Simulation summary

When Sr$_{3}$(SH)$_{4}$S [P-3m1] is calculated with r2SCAN+rVV10 shifted to the HSE06 gap, the ordinary index n$_{o}$ at 589 nm (E ⊥ c) is 1.92 and the refractive index along the c axis at 589 nm is 1.90.